{"formula": "tetragonal Sc4Co3Au", "sg": "P4/mmm", "xc": "r2SCAN", "E_form [eV/atom]": -0.5}
{"formula": "KTl(HF2)2", "sg": "I422", "xc": "r2SCAN", "E_form [eV/atom]": -2.1}
{"formula": "orthorhombic Rb2KNpO5", "sg": "Immm", "xc": "r2SCAN", "E_form [eV/atom]": -2.4}
{"formula": "hexagonal ZrCu2Zn3", "sg": "P6/mmm", "xc": "r2SCAN", "E_form [eV/atom]": -0.2}
{"formula": "orthorhombic Ca2ZnSn", "sg": "Amm2", "xc": "r2SCAN", "E_form [eV/atom]": -0.5}
{"formula": "monoclinic Y2InSi", "sg": "P21/m", "xc": "r2SCAN", "E_form [eV/atom]": -0.7}
{"formula": "rhombohedral Sc2IrZn16", "sg": "R3m", "xc": "r2SCAN", "E_form [eV/atom]": -0.2}
{"formula": "orthorhombic Ca2GeAs2", "sg": "Cmc21", "xc": "r2SCAN", "E_form [eV/atom]": -0.9}
{"formula": "FePdPt4P", "sg": "P4/mmm", "xc": "r2SCAN", "E_form [eV/atom]": -0.4}
{"formula": "tetragonal Hf2MoZn", "sg": "P4/mmm", "xc": "r2SCAN", "E_form [eV/atom]": -0.1}
{"formula": "trigonal KInW2O8", "sg": "P-3m1", "xc": "r2SCAN", "E_form [eV/atom]": -2.2}
{"formula": "monoclinic Ba2Cu(OH)6", "sg": "P21/c", "xc": "r2SCAN", "E_form [eV/atom]": -1.6}
{"formula": "tetragonal Ti5InGa2", "sg": "I4/mcm", "xc": "r2SCAN", "E_form [eV/atom]": -0.4}
{"formula": "monoclinic Li4InTaO6", "sg": "C2", "xc": "r2SCAN", "E_form [eV/atom]": -2.4}
{"formula": "orthorhombic La3Au4Ga4", "sg": "Immm", "xc": "r2SCAN", "E_form [eV/atom]": -0.8}
{"formula": "cubic Ca2AuP", "sg": "Fm-3m", "xc": "r2SCAN", "E_form [eV/atom]": -1.0}
{"formula": "NaLiAl2Te4", "sg": "I-4", "xc": "r2SCAN+rVV10", "E_form [eV/atom]": -0.8}
{"formula": "tetragonal Hf5Ru4Zn", "sg": "P4/mmm", "xc": "r2SCAN", "E_form [eV/atom]": -0.7}
{"formula": "monoclinic Tl3Sc2PaS6", "sg": "C2/m", "xc": "r2SCAN+rVV10", "E_form [eV/atom]": -1.5}
{"formula": "MnFeGe", "sg": "P-3m1", "xc": "r2SCAN", "E_form [eV/atom]": -0.1}
{"formula": "CaCu2Al", "sg": "P63/mmc", "xc": "r2SCAN", "E_form [eV/atom]": -0.3}
{"formula": "monoclinic LiY5S6", "sg": "C2/m", "xc": "r2SCAN", "E_form [eV/atom]": -2.2}
{"formula": "tetragonal Ba8AgAu5", "sg": "I-4", "xc": "r2SCAN", "E_form [eV/atom]": -0.6}
{"formula": "orthorhombic MgRhPd14", "sg": "Amm2", "xc": "r2SCAN", "E_form [eV/atom]": -0.1}